Calculated properties

The band of the twist of CH2 bonded to C and N (mixed with the twist of CH2 bonded to two C; the lower in wavenumber of 2 such; one mode per cell) at the reacting site after the step O-H* + SiMe3(NC4H8) → O-SiMe2(NC4H8)* + CH4 on α-cristobalite SiO2(101) surface with 4.9 single silanol groups per nm² (1.6 nm² cell) was studied in DFT (PBEsol) (remark: not checked against measurements; the product may have lower forms; rough, from few k-points), where its IR intensity per cell summed over both in-plane directions equals 3.5 km/mol.